Formula; Symmetry; System; Method; Result
BaB3C2N; Pmma; (010) surface plane; DFT-r2SCAN; WF 1.99 eV
GeSiON2; Cm; -; DFT-r2SCAN; E_f -1.24 eV per atom